{"compound": "Nd2Ge3O9", "space_group": "P-1", "method": "DFT (r2SCAN)", "electron mass in the lightest direction [mₑ]": 0.40, "electron mass in the heaviest direction [mₑ]": 0.55, "electrons' distance to the next band at their edge [eV]": 1.74, "electrons' least distance to the next band, among the states near their edge [eV]": 1.47, "distance from the electrons' edge to the other spin's [eV]": 0.00, "hole mass in the lightest direction [mₑ]": 1.53}
{"compound": "MoNi10B3", "space_group": "No. 225", "system": "(111) slab, treated as non-magnetic", "method": "DFT (r2SCAN)", "surface energy [J/m2]": 2.3}
{"compound": "InO(NO3)", "space_group": "Pcca", "method": "rev-vdW-DF2", "density [g/cm³]": 4.07, "energy above competing phases [meV/atom]": 14}
{"compound": "SrLa2IrO6", "space_group": "No. 14", "method": "DFT (r2SCAN)", "formation energy [eV/atom]": -2.7}
{"compound": "Cd7(BF4)2S6", "space_group": "P-4", "method": "G0W0 from r2SCAN", "calculated band gap by G0W0 [eV]": 2.82}
{"compound": "Be3SiPS2Cl3", "space_group": "No. 24", "method": "r2SCAN+rVV10", "energy above competing phases [meV/atom]": 41}
{"compound": "Zn2InNbN4", "space_group": "I-42m", "system": "(102) surface", "method": "r2SCAN+rVV10", "surface energy [J/m2]": 1.9}
{"compound": "Zn15Hf16RuO48", "space_group": "No. 146", "method": "hybrid DFT (HSE06)", "formation energy [eV/atom]": -2.7}
{"compound": "RbKCuTaSe4", "space_group": "F222", "method": "r2SCAN+rVV10", "shear modulus [GPa]": 10, "Young's modulus [GPa]": 26}
{"compound": "BaMgTe2", "space_group": "R-3m", "method": "DFT (r2SCAN)", "electronic permittivity by r2SCAN": 6.59}
{"compound": "Ti2SnN", "space_group": "No. 194", "method": "DFT (r2SCAN)", "bulk modulus [GPa]": 140}
{"compound": "CaB5O7F3", "space_group": "No. 36", "method": "DFT (r2SCAN)", "shear modulus [GPa]": 41, "Young's modulus [GPa]": 96}
{"compound": "YBiS3", "space_group": "No. 62", "method": "r2SCAN+rVV10", "density [g/cm³]": 5.67, "energy above competing phases [meV/atom]": 5, "cohesive energy [eV/atom]": 4.66}
{"compound": "Cs2CaGeO4", "space_group": "I-4", "method": "hybrid DFT (HSE06)", "calculated least direct gap [eV]": 5.10}
{"compound": "Ti5Sn17Sb2O48", "space_group": "No. 5", "method": "r2SCANh", "formation energy [eV/atom]": -2.1}
{"compound": "SrNd2Os3Si9", "space_group": "No. 42", "system": "(301) slab", "method": "DFT (r2SCAN)", "surface energy [J/m2]": 1.4}
{"compound": "beta-CaSiO3", "space_group": "No. 2", "method": "derived from the study of a defect (r2SCAN, against HSE06's band edges), and from the study of self-trapping (r2SCAN, with the carrier's self-interaction removed)", "cost of replacing a hole by a proton [eV]": -1.12}
{"compound": "PdGe2", "space_group": "No. 225", "method": "DFT (r2SCAN)", "volume [Å³/atom]": 18}
{"compound": "Ta4Ni25", "space_group": "No. 217", "method": "DFT (r2SCAN)", "shear modulus [GPa]": 78, "Young's modulus [GPa]": 208}
{"compound": "Co21Cu6Al25Ge2", "space_group": "No. 65", "method": "DFT (r2SCAN)", "volume [Å³/atom]": 12}
{"compound": "Er8Os5Ag3", "space_group": "No. 221", "method": "DFT (r2SCAN)", "formation energy [eV/atom]": -0.4}
{"compound": "RbSnGeSiP3", "space_group": "Cmc21", "method": "r2SCAN+rVV10", "net magnetic moment [μB/atom]": 0.0}
{"compound": "CuBeO2", "space_group": "No. 131", "method": "r2SCAN+U", "largest atomic moment [μB]": 0.65, "magnetisation [T]": 0.00, "lead of parallel spins over the best other order [meV per magnetic atom]": -11}
{"compound": "Zn3CoSe4", "space_group": "No. 26", "system": "(110) slab", "method": "DFT (r2SCAN)", "surface energy [J/m2]": 0.5}